Relaxed structures from a DFT study of interstitial H at the As core of the perfect 60° dislocation in GaAs (F-43m)

They can include metastable forms and reference structures, such as a clean host or a free molecule. Learned potentials proposed many of the starting structures, and made any amorphous part.

The defect in the dipole's cell (As288Ga288H, charge -3), relaxed in r2SCAN:
577
Lattice="18.9511 -19.7375 -0.8986 22.6495 19.7375 0.508 0 0 16.0337" pbc="T T T"
As 24.835 -0.436 -0.228
As 23.031 -3.719 0.019
Ga 18.343 -2.887 0.024
Ga 25.334 -2.876 0.011
Ga 23.191 -6.182 0.144
As 16.1 -3.75 0.133
As 20.652 -16.875 0.2
Ga 23.044 -16.059 0.206
As 23.197 -13.585 0.229
Ga 25.56 -12.785 0.244
As 25.613 -10.291 0.224
Ga 20.935 -9.463 0.224
As 20.884 -7.003 0.173
As 27.96 -6.923 0.198
Ga 16.269 -6.189 0.248
As 30.345 -3.441 0.176
Ga 16.126 -16.036 0.263
As 16.28 -13.58 0.328
Ga 18.587 -12.751 0.265
As 18.631 -10.296 0.274
Ga 27.953 -9.436 0.255
Ga 30.302 -5.989 0.276
Ga 14.064 -9.454 0.405
As 14.001 -7.025 0.428
As 11.784 -10.276 0.519
Ga 11.637 -2.978 0.461
Ga 32.874 -2.739 0.493
As 11.069 -0.614 0.467
Ga 9.471 -6.381 0.619
As 40.401 -0.441 0.649
As 7.154 -7.049 0.727
As 9.477 -4.002 0.716
As 33.516 -0.319 0.723
Ga 35.914 0.442 0.672
As 36.468 2.868 0.832
Ga 5.143 -2.856 0.87
Ga 7.91 0.353 0.908
As 5.523 -0.414 0.996
Ga 1.164 0.433 1.034
Ga 32.136 3.969 1.011
Ga 34.445 7.052 0.965
As 8.807 2.708 1.082
As 32.133 6.363 1.066
As 29.898 3.122 1.168
Ga 11.377 3.437 1.245
As 11.321 5.996 1.236
Ga 29.814 10.283 1.165
Ga 13.66 6.92 1.326
Ga 27.564 7.082 1.251
As 13.661 9.44 1.271
As 27.521 9.499 1.263
Ga 16.004 10.269 1.347
Ga 25.318 13.59 1.339
Ga 25.459 3.738 1.408
As 18.42 6.147 1.405
As 25.319 6.185 1.353
Ga 20.722 6.978 1.403
As 20.673 9.439 1.376
Ga 22.974 10.279 1.351
As 23.018 12.734 1.378
As 16.06 12.755 1.352
Ga 18.416 13.555 1.394
As 25.477 16.036 1.413
As 16.284 2.831 1.458
As 23.224 2.855 1.504
Ga 18.58 3.68 1.489
As 18.608 16.018 1.451
Ga 20.974 16.86 1.46
As 14.473 -0.532 1.554
Ga 16.709 0.382 1.69
Ga 23.637 0.415 1.733
As 21.387 -0.449 1.755
As 28.282 -0.356 1.771
As 19.534 -3.723 2.043
Ga 21.81 -2.89 1.993
Ga 30.286 0.889 2.019
As 26.615 -3.659 2.055
Ga 14.941 -2.913 2.127
Ga 28.96 -2.764 2.117
Ga 19.545 -16.039 2.216
Ga 22.049 -12.751 2.233
As 22.101 -10.284 2.227
Ga 24.431 -9.465 2.219
As 17.429 -7.019 2.243
As 24.397 -6.989 2.162
Ga 19.708 -6.177 2.169
Ga 26.722 -6.138 2.182
As 17.204 -16.888 2.252
As 19.717 -13.578 2.259
Ga 15.182 -12.725 2.346
As 29.119 -10.302 2.276
Ga 17.489 -9.464 2.282
As 31.478 -6.888 2.311
As 15.2 -10.288 2.383
Ga 10.642 -9.498 2.548
Ga 12.857 -6.2 2.453
Ga 33.853 -6.12 2.453
As 12.729 -3.769 2.476
As 34.015 -3.641 2.504
As 10.613 -7.095 2.611
Ga 36.442 -2.865 2.566
Ga 8.424 -3.175 2.74
As 36.969 -0.435 2.666
Ga 39.338 0.416 2.668
Ga 6.043 -6.211 2.75
Ga 32.568 0.719 2.766
As 6.101 -3.798 2.863
Ga 35.461 3.786 2.858
As 35.541 6.213 2.944
As 8.435 -0.751 2.975
As 2.219 -0.43 3.029
As 33.171 3.08 2.981
Ga 4.606 0.366 3.149
As 5.222 2.81 3.103
Ga 7.672 3.578 3.094
As 7.772 6.085 3.147
Ga 30.998 7.127 3.095
As 30.97 9.531 3.15
Ga 28.77 3.918 3.186
As 28.719 6.328 3.242
Ga 10.139 6.919 3.2
H 6.979 -0.807 3.347
As 12.74 2.77 3.299
As 24.11 9.449 3.349
Ga 12.494 10.325 3.255
Ga 26.388 10.302 3.283
As 26.402 12.729 3.329
As 26.608 2.915 3.419
Ga 15.048 3.671 3.417
As 14.912 6.149 3.354
As 21.89 6.154 3.414
Ga 17.233 6.979 3.396
Ga 24.166 7.002 3.362
As 17.191 9.451 3.36
Ga 19.515 10.266 3.38
As 19.566 12.728 3.396
Ga 21.89 13.562 3.393
Ga 24.4 16.88 3.436
Ga 13.447 0.351 3.535
As 19.785 2.851 3.523
Ga 22.055 3.698 3.494
As 22.071 16.016 3.454
Ga 20.192 0.403 3.719
Ga 27.057 0.494 3.726
As 17.939 -0.446 3.751
As 24.833 -0.433 3.78
As 23.028 -3.716 4.025
Ga 18.357 -2.881 4.03
Ga 25.332 -2.873 4.018
As 16.121 -3.756 4.134
As 20.656 -16.878 4.208
Ga 23.047 -16.05 4.2
As 23.198 -13.579 4.234
Ga 25.563 -12.786 4.244
As 25.613 -10.293 4.23
Ga 20.936 -9.462 4.229
As 20.883 -7.002 4.177
As 27.96 -6.925 4.21
Ga 16.28 -6.193 4.248
Ga 23.19 -6.179 4.151
As 30.344 -3.439 4.184
Ga 16.126 -16.035 4.27
As 16.28 -13.579 4.333
Ga 18.587 -12.748 4.27
As 18.63 -10.292 4.278
Ga 27.954 -9.441 4.272
Ga 30.301 -5.987 4.288
Ga 14.07 -9.463 4.401
As 14.015 -7.038 4.416
As 11.788 -10.278 4.524
Ga 11.666 -2.916 4.549
Ga 32.871 -2.737 4.504
Ga 9.488 -6.3 4.641
As 11.512 -0.472 4.617
As 7.174 -7.013 4.731
As 9.482 -3.898 4.748
As 40.404 -0.441 4.664
As 33.515 -0.317 4.729
Ga 35.913 0.443 4.68
As 36.468 2.868 4.84
Ga 5.067 -2.821 4.886
Ga 9.286 0.406 4.941
Ga 1.17 0.426 5.048
Ga 32.136 3.968 5.018
Ga 34.445 7.051 4.97
As 5.703 -0.504 5.123
As 9.001 2.839 5.086
As 32.133 6.362 5.073
As 29.898 3.122 5.175
Ga 11.43 3.642 5.223
As 11.351 6.123 5.223
Ga 29.827 10.312 5.176
Ga 13.694 6.963 5.336
Ga 27.57 7.095 5.262
As 13.677 9.469 5.284
As 27.533 9.516 5.273
Ga 25.46 3.744 5.418
As 18.421 6.155 5.418
As 25.324 6.193 5.363
Ga 20.721 6.981 5.415
As 20.669 9.439 5.386
Ga 16.016 10.282 5.359
Ga 22.969 10.274 5.362
As 23.008 12.724 5.39
As 16.066 12.764 5.363
Ga 18.421 13.558 5.406
Ga 25.305 13.571 5.351
As 25.446 16.005 5.427
As 16.3 2.83 5.471
As 23.225 2.859 5.515
Ga 18.585 3.693 5.506
As 18.612 16.02 5.464
Ga 20.978 16.861 5.474
As 14.661 -0.516 5.642
Ga 23.635 0.416 5.745
As 21.384 -0.445 5.774
As 28.28 -0.357 5.78
Ga 16.84 0.403 5.778
Ga 21.811 -2.886 6.003
Ga 30.284 0.888 6.022
As 19.538 -3.724 6.052
As 26.612 -3.659 6.064
Ga 14.995 -2.914 6.143
Ga 28.959 -2.765 6.125
Ga 19.544 -16.035 6.217
Ga 22.048 -12.748 6.237
As 22.099 -10.28 6.234
Ga 24.43 -9.466 6.226
As 24.396 -6.989 6.169
Ga 19.709 -6.177 6.175
Ga 26.72 -6.138 6.191
As 17.203 -16.886 6.26
As 19.716 -13.574 6.264
As 29.122 -10.314 6.297
Ga 17.49 -9.463 6.287
As 17.43 -7.02 6.25
As 31.477 -6.889 6.321
Ga 15.182 -12.725 6.351
As 15.201 -10.289 6.387
Ga 12.888 -6.247 6.449
Ga 10.642 -9.495 6.548
Ga 33.852 -6.121 6.464
As 12.8 -3.833 6.468
As 34.014 -3.641 6.512
As 10.621 -7.092 6.61
Ga 36.441 -2.865 6.576
As 36.968 -0.434 6.676
Ga 12.622 0.22 6.741
Ga 39.338 0.418 6.678
Ga 6.074 -6.192 6.764
As 6.132 -3.769 6.838
Ga 8.426 -3.048 6.79
Ga 32.564 0.719 6.772
Ga 35.46 3.786 6.864
Ga 4.58 0.376 7.036
As 33.17 3.079 6.988
As 35.541 6.213 6.95
As 9.084 -0.703 7.125
As 2.199 -0.429 7.065
As 5.222 2.812 7.086
Ga 7.685 3.565 7.102
As 7.778 6.076 7.14
Ga 30.999 7.127 7.101
As 12.617 2.71 7.196
Ga 28.771 3.917 7.193
As 28.72 6.327 7.25
Ga 10.148 6.897 7.235
As 30.971 9.531 7.156
Ga 12.493 10.323 7.271
Ga 26.397 10.315 7.293
As 26.425 12.746 7.336
As 26.608 2.916 7.427
Ga 14.979 3.567 7.418
As 14.876 6.078 7.361
As 21.893 6.157 7.423
Ga 17.199 6.941 7.409
Ga 24.17 7.007 7.372
As 17.176 9.424 7.371
As 24.117 9.456 7.357
Ga 19.502 10.251 7.392
As 19.56 12.717 7.408
Ga 21.884 13.556 7.406
Ga 24.397 16.878 7.448
As 19.788 2.848 7.535
Ga 22.055 3.7 7.506
As 22.068 16.012 7.473
Ga 27.056 0.495 7.735
As 17.981 -0.453 7.823
As 24.832 -0.433 7.792
Ga 20.218 0.405 7.764
As 23.028 -3.716 8.035
Ga 18.361 -2.895 8.045
Ga 25.331 -2.872 8.028
As 20.652 -16.871 8.213
Ga 23.046 -16.048 8.188
As 23.197 -13.576 8.237
Ga 25.564 -12.791 8.242
As 25.613 -10.295 8.235
Ga 20.933 -9.458 8.236
As 20.881 -6.999 8.187
As 27.959 -6.926 8.22
Ga 23.188 -6.179 8.159
As 16.128 -3.765 8.171
As 30.342 -3.442 8.193
Ga 16.123 -16.032 8.276
As 16.278 -13.576 8.34
Ga 18.584 -12.744 8.275
As 18.628 -10.289 8.286
Ga 27.954 -9.442 8.282
Ga 16.287 -6.194 8.261
Ga 30.3 -5.989 8.297
Ga 14.074 -9.473 8.411
As 14.026 -7.054 8.431
As 11.787 -10.278 8.527
Ga 11.685 -2.995 8.486
Ga 32.87 -2.74 8.511
As 11.191 -0.619 8.46
Ga 9.476 -6.337 8.642
As 7.167 -7.04 8.741
As 9.482 -3.952 8.74
As 40.392 -0.439 8.682
As 33.507 -0.318 8.736
Ga 35.905 0.443 8.686
As 36.466 2.868 8.846
Ga 5.168 -2.863 8.881
Ga 32.137 3.968 9.025
Ga 34.444 7.051 8.976
As 5.683 -0.441 9.059
Ga 1.153 0.436 9.065
Ga 8.097 0.36 9.068
As 8.823 2.744 9.14
As 32.133 6.361 9.08
As 29.899 3.122 9.182
Ga 11.369 3.402 9.238
As 11.323 5.972 9.245
Ga 29.82 10.291 9.185
Ga 13.653 6.904 9.337
Ga 27.567 7.087 9.271
As 13.659 9.428 9.289
As 27.527 9.505 9.281
Ga 25.46 3.741 9.428
As 18.404 6.126 9.424
As 25.321 6.188 9.372
Ga 20.708 6.968 9.421
As 20.668 9.431 9.394
Ga 15.999 10.261 9.365
Ga 22.971 10.276 9.369
As 16.057 12.749 9.371
As 23.023 12.732 9.397
Ga 18.412 13.551 9.415
Ga 25.326 13.591 9.356
As 25.494 16.039 9.43
As 14.446 -0.648 9.511
As 16.245 2.778 9.476
As 23.226 2.855 9.525
Ga 18.541 3.653 9.504
As 18.605 16.015 9.475
Ga 20.971 16.86 9.486
Ga 16.631 0.309 9.741
As 21.4 -0.45 9.803
As 28.281 -0.357 9.787
Ga 23.646 0.416 9.766
Ga 21.815 -2.893 10.019
Ga 30.284 0.889 10.035
As 19.541 -3.727 10.072
As 26.612 -3.66 10.072
Ga 28.958 -2.765 10.134
Ga 19.538 -16.026 10.221
Ga 22.045 -12.743 10.242
As 22.096 -10.277 10.24
Ga 24.428 -9.466 10.23
As 24.395 -6.989 10.176
Ga 19.71 -6.179 10.191
Ga 26.719 -6.138 10.2
Ga 14.979 -2.911 10.188
As 17.198 -16.882 10.266
As 19.712 -13.567 10.272
As 29.122 -10.334 10.299
Ga 17.49 -9.465 10.3
As 17.431 -7.023 10.266
As 31.474 -6.899 10.327
Ga 15.183 -12.727 10.363
As 15.202 -10.292 10.402
Ga 12.874 -6.261 10.453
Ga 33.847 -6.127 10.47
As 12.782 -3.859 10.462
As 34.008 -3.645 10.521
Ga 10.639 -9.512 10.555
As 10.613 -7.115 10.615
Ga 36.433 -2.867 10.584
As 36.95 -0.433 10.684
Ga 39.312 0.424 10.682
Ga 6.073 -6.203 10.769
Ga 8.463 -3.091 10.795
Ga 32.565 0.72 10.782
As 6.157 -3.775 10.865
Ga 35.462 3.786 10.873
As 2.255 -0.419 11.047
As 33.172 3.079 10.996
As 35.541 6.213 10.957
As 9.057 -0.725 11.085
Ga 4.644 0.422 11.069
As 5.201 2.853 11.106
Ga 7.645 3.616 11.137
Ga 30.998 7.117 11.11
Ga 28.771 3.912 11.202
As 7.763 6.104 11.163
Ga 10.149 6.871 11.23
As 30.967 9.519 11.165
As 12.679 2.649 11.287
As 28.718 6.321 11.258
Ga 12.489 10.31 11.273
Ga 26.393 10.31 11.3
As 26.423 12.744 11.344
Ga 13.204 0.154 11.406
As 26.609 2.911 11.436
Ga 14.981 3.608 11.424
As 14.88 6.099 11.367
As 21.885 6.15 11.43
Ga 17.205 6.948 11.413
Ga 24.163 7.003 11.379
As 17.18 9.427 11.377
As 24.114 9.453 11.365
Ga 19.505 10.254 11.398
As 19.566 12.72 11.413
Ga 21.893 13.56 11.41
Ga 24.42 16.886 11.448
As 19.769 2.841 11.535
Ga 22.042 3.692 11.509
As 22.086 16.018 11.473
Ga 27.064 0.492 11.747
As 17.911 -0.464 11.78
As 24.842 -0.436 11.806
Ga 20.165 0.395 11.754
As 23.032 -3.721 12.048
Ga 25.335 -2.876 12.038
Ga 18.351 -2.891 12.058
As 20.637 -16.868 12.217
Ga 23.017 -16.028 12.21
As 23.19 -13.563 12.246
As 25.609 -10.283 12.246
Ga 20.935 -9.464 12.25
As 20.883 -7.004 12.2
As 27.96 -6.932 12.225
Ga 23.191 -6.184 12.17
As 16.125 -3.785 12.179
As 30.342 -3.444 12.2
Ga 16.125 -16.03 12.288
Ga 25.554 -12.77 12.26
Ga 18.586 -12.745 12.289
As 18.628 -10.291 12.3
Ga 27.957 -9.45 12.285
Ga 16.279 -6.212 12.279
Ga 30.299 -5.993 12.302
As 16.278 -13.574 12.355
Ga 14.07 -9.475 12.425
As 14.013 -7.055 12.443
As 11.154 -0.633 12.402
As 11.786 -10.287 12.536
Ga 11.647 -3.012 12.464
Ga 32.867 -2.739 12.52
Ga 9.473 -6.364 12.647
As 7.16 -7.049 12.75
As 40.39 -0.438 12.666
As 33.505 -0.317 12.749
Ga 35.902 0.447 12.7
As 9.468 -3.983 12.763
Ga 5.16 -2.861 12.894
As 36.467 2.871 12.857
Ga 1.146 0.44 13.034
Ga 32.138 3.964 13.035
Ga 34.445 7.043 12.985
As 5.691 -0.446 13.08
Ga 8.131 0.326 13.065
As 8.821 2.736 13.136
As 32.133 6.356 13.089
As 29.9 3.115 13.192
Ga 11.368 3.423 13.25
Ga 29.815 10.283 13.191
As 11.321 5.981 13.257
Ga 13.654 6.907 13.347
Ga 27.564 7.082 13.278
As 13.659 9.431 13.297
As 27.522 9.501 13.289
Ga 25.457 3.737 13.433
As 18.408 6.136 13.432
As 25.318 6.185 13.378
Ga 20.712 6.972 13.429
As 20.669 9.435 13.402
Ga 16.001 10.261 13.372
Ga 22.972 10.277 13.377
As 16.059 12.749 13.377
As 23.023 12.733 13.404
Ga 18.415 13.551 13.419
Ga 25.326 13.589 13.365
As 25.491 16.038 13.438
As 16.256 2.815 13.482
As 23.221 2.853 13.527
Ga 18.557 3.667 13.515
As 18.608 16.015 13.477
Ga 20.976 16.86 13.483
As 14.424 -0.559 13.624
Ga 16.663 0.365 13.726
As 21.383 -0.453 13.788
As 28.286 -0.36 13.799
Ga 23.633 0.413 13.763
Ga 21.81 -2.893 14.025
As 19.535 -3.728 14.078
As 26.615 -3.661 14.081
Ga 14.936 -2.932 14.142
Ga 28.962 -2.769 14.142
Ga 30.286 0.887 14.056
Ga 19.542 -16.034 14.24
Ga 24.429 -9.466 14.246
As 24.397 -6.99 14.188
Ga 19.707 -6.181 14.199
Ga 26.721 -6.139 14.205
As 17.202 -16.885 14.277
As 19.715 -13.574 14.284
Ga 22.048 -12.751 14.262
As 22.099 -10.284 14.254
As 29.123 -10.328 14.307
Ga 17.488 -9.467 14.315
As 17.428 -7.025 14.282
As 31.476 -6.894 14.334
Ga 15.18 -12.722 14.377
As 15.197 -10.285 14.418
Ga 12.867 -6.246 14.464
Ga 33.851 -6.124 14.476
As 12.74 -3.833 14.467
As 34.014 -3.643 14.526
Ga 10.641 -9.521 14.564
As 10.614 -7.125 14.623
Ga 36.44 -2.865 14.588
As 36.966 -0.434 14.688
Ga 39.336 0.419 14.689
Ga 6.07 -6.206 14.778
Ga 8.446 -3.094 14.803
Ga 32.568 0.721 14.798
As 6.145 -3.778 14.877
Ga 35.462 3.788 14.884
As 2.187 -0.419 15.029
Ga 4.534 0.44 15.025
As 33.172 3.081 15.008
As 35.54 6.215 14.971
As 9.031 -0.728 15.099
As 5.19 2.852 15.102
Ga 7.644 3.618 15.131
Ga 30.997 7.116 15.118
Ga 28.77 3.91 15.209
As 7.76 6.108 15.167
Ga 10.144 6.878 15.241
As 30.966 9.518 15.173
As 12.677 2.695 15.309
As 28.717 6.319 15.265
Ga 12.49 10.316 15.281
Ga 26.393 10.31 15.308
As 26.607 2.911 15.442
Ga 14.999 3.62 15.445
As 14.883 6.108 15.379
As 21.891 6.153 15.437
Ga 17.21 6.954 15.423
Ga 24.167 7.004 15.386
As 17.181 9.432 15.385
As 24.115 9.453 15.373
Ga 19.507 10.256 15.405
As 19.563 12.721 15.42
As 26.42 12.744 15.354
Ga 21.889 13.559 15.416
Ga 13.1 0.224 15.498
As 19.783 2.847 15.543
Ga 22.053 3.695 15.517
As 22.075 16.016 15.477
Ga 24.406 16.88 15.454
Ga 20.178 0.401 15.748
As 17.921 -0.454 15.768
Ga 27.059 0.492 15.751
